First-principles data

We ran DD-RSH-CAM on Al4CO4 [No. 36] (+1% uniaxial strain along [010]) and found that its calculated smallest direct gap is 6.829 eV. We ran GGA-PBEsol on the cesium beryllium antimonide CsBeSb [No. 187] and found that its hole mass (harmonic mean over directions) is 0.306 m_e, its shear modulus (Hill average) is 22.19 GPa, its Young's modulus (Hill average) is 54.00 GPa, its elastic constant C11 is 81.40 GPa and its elastic constant C12 is 23.10 GPa.